| Formula | Case | Theory | Remark | net W GPC at 400 °C [atoms/nm²] |
|---|---|---|---|---|
| thermal atomic layer deposition of W on W(110) using WBr₅, O₂ and CH₃OH, pulsed in that order | doses: 10 Pa for 2 s then 100 Pa for 10 s then 100 Pa for 10 s, with 5 s purges | a mean-field microkinetic model on RPBE//rev-vdW-DF2 (worse than guessing on published processes) | this model missed its lab check; saturation is unsure, as dense layers rebuild the surface; no growth of W, with solid W17O47 favoured; that may be false, as this functional puts deposition too far uphill | 0.00 |